Simulation summary

compound, symmetry, method, remark, highest zone-center phonon frequency [cm⁻¹]
hexagonal Zr2MoB6, #191, SevenNet-0 (machine-learned potential), without LO-TO splitting, 774